Within DFT (PBEsol), Ba3EuTi4O10 in I4/mmm is found to have a net spin moment of 0.35 Bohr magnetons per atom.